Simulation summary

adsorbate-free Cu(111), surface Cu atom (bonded to H and 9 Cu, and to Ge of the adsorbate; 0.1 Å above the adsorbate-free surface's top heavy atom) beside reacted GeH4 (split into GeH3 (on Cu) and H (on Cu)), adsorbate coverage of 1.14 per nm²; r2SCAN on r2SCAN+rVV10 geometries (remark: other products may be lower); ground-state partial charge on Cu from Bader analysis 0.07 e; Q_Bader of Cu (final state, incl. core-hole charge) 0.58 e